Formula & Space group & Theory & ρ [g/cm^3] & Decomposition energy (negative if stable) [meV per atom] & Atomisation energy per atom [eV atom⁻¹] & Density of states at the Fermi level [per eV per atom] \\
\hline
LaNi5P3 & No. 63 & r2SCAN & 7.25 & -77 & 5.01 & 0.64 \\